{"formula": "gaseous Ru(allyl)I", "case": "name: (allyl)iodoruthenium", "xc": "CCSD(T)//ωB97X-D3(BJ)", "remark": "not checked against measurements", "ionization energy without geometry relaxation [eV]": 7.98, "EA (adiabatic) [eV]": 1.99}